Simulation summary

## MoSeTe, two-dimensional (2D) nanosheet
PBE results
lattice parameter a: 3.436 Å
mean NN distance: 2.614 Å
thickness between the outermost atoms: 3.483 Å

## Y$_2$Ag$_2$MgSn in P3m1
PBE results
lattice parameter a: 4.755 Å
c lattice constant: 7.411 Å
ρ$_{calc}$: 6.141 g/cm3
mean NN distance: 2.907 Å

## TiNb$_3$Ru$_4$ in Cmmm
PBE results
lattice parameter a: 6.677 Å
b-axis lattice constant: 12.14 Å
c lattice constant: 3.068 Å
ρ$_{calc}$: 9.764 g/cm3
mean NN distance: 2.681 Å

## PdIr$_3$GeSi in Pmma, external pressure of 3 GPa
PBE results
lattice parameter a: 5.476 Å
b-axis lattice constant: 3.888 Å
c lattice constant: 8.113 Å
ρ$_{calc}$: 15.07 g/cm3
mean NN distance: 2.492 Å
minimum first-shell distance around Ge: 2.467 Å

## PdNiSi$_2$ in P2$_1$/m, biaxially strained by -1% in the (001) plane
PBEsol results
lattice parameter a: 5.268 Å
b-axis lattice constant: 3.382 Å
c lattice constant: 5.897 Å
ρ$_{calc}$: 6.995 g/cm3
mean NN distance: 2.323 Å
minimum first-shell distance around Pd: 2.427 Å

## AuInTe2 in P-6m2, at 0.5 GPa
LDA results
lattice parameter a: 4.598 Å
c lattice constant: 21.16 Å
ρ$_{calc}$: 7.290 g/cm3
mean NN distance: 2.749 Å
minimum first-shell distance around Au: 2.655 Å
longest center-to-vertex distance in the Au coordination polyhedron: 2.886 Å

## Cu2InScO4 in P-3m1, -0.75% biaxial strain in the (11-20) plane
PBE results
lattice parameter a: 3.289 Å
c lattice constant: 11.50 Å
ρ$_{calc}$: 5.370 g/cm3
mean NN distance: 1.916 Å
minimum first-shell distance around Cu: 1.829 Å
longest center-to-vertex distance in the Cu coordination polyhedron: 1.847 Å

## Sn5C3Ge2 in R3m, at 2.5 GPa
PBEsol results
lattice parameter a: 3.494 Å
c lattice constant: 55.18 Å
ρ$_{calc}$: 6.617 g/cm3
mean NN distance: 2.345 Å
avg. 1NN shell distance (Sn site): 2.346 Å

## Dy$_2$FeGa$_2$ in C2/m
PBE results
lattice parameter a: 10.66 Å
b-axis lattice constant: 4.262 Å
c lattice constant: 10.37 Å
interaxial angle β in the conventional cell: 117.5 degrees

## CoCu in Pmm2, biaxially strained by -1.5% in the (001) plane
PBEsol results
lattice parameter a: 2.436 Å
b-axis lattice constant: 3.498 Å
c lattice constant: 7.577 Å
ρ$_{calc}$: 9.450 g/cm3
mean NN distance: 2.432 Å
minimum first-shell distance around Cu: 2.436 Å

## Ca$_3$Ga$_8$ in Immm, biaxially strained by +1% in the (001) plane
r2SCAN results
lattice parameter a: 4.309 Å
b-axis lattice constant: 4.337 Å
c lattice constant: 25.38 Å
ρ$_{calc}$: 4.746 g/cm3
mean NN distance: 2.701 Å
minimum first-shell distance around Ca: 3.235 Å

## CoNiSi$_4$ in R-3m, biaxially strained by -2.4% in the (0001) plane
PBEsol results
lattice parameter a: 3.679 Å
c lattice constant: 37.72 Å
ρ$_{calc}$: 5.183 g/cm3
mean NN distance: 2.264 Å
minimum first-shell distance around Co: 2.252 Å
longest center-to-vertex distance in the Co coordination polyhedron: 2.316 Å